Simulation summary

1. FePPd(20-21) surface (P-62m): r2SCAN surface energy 1.24 J/m2
2. thallium indium diselenide (TlInSe2) (I-42d), (110) surface plane: r²SCAN+rVV10 surface energy 0.47 J/m2
3. Ba3MoO9Y2(010) surface (Immm): r2SCAN surface energy 0.95 J/m2
4. Ir2PTb(210) surface (Pnma): r2SCAN surface energy 1.43 J/m2
5. Mg13Se7Te7Tl(10-11) surface (R3): r2SCAN surface energy 0.37 J/m2
6. Na2O10Sr4(101) surface (C2/m): r2SCAN surface energy 0.29 J/m2
7. La2Sn(103) surface (I4/mmm): r²SCAN+rVV10 surface energy 0.91 J/m2
8. palladium(II) selenide (PdSe) (P42/m), (112) surface plane: r2SCAN surface energy 0.80 J/m2
9. Cr3GaW2(20-21) surface (P-3m1): r2SCAN surface energy 3.04 J/m2
10. AgAuO2Pb(211) surface (C2/c): r2SCAN surface energy 0.43 J/m2
11. Hf26N35(001) surface (C2/m): r2SCAN surface energy 1.31 J/m2
12. C3MoV2(10-1) surface (C2/m): r2SCAN surface energy 1.27 J/m2
13. O6S7Th2Y2Zn6(001) surface (P-4m2): r2SCAN (remark: may be polar) surface energy 2.36 J/m2
14. Cs2NH2 (C2), (112) surface: r²SCAN+rVV10 surface energy 0.10 J/m2
15. Rh3Ge2 (P-3m1), (0001) surface: r2SCAN surface energy 1.52 J/m2
16. HfO24Sc15(0001) surface (R-3): r2SCAN surface energy 1.05 J/m2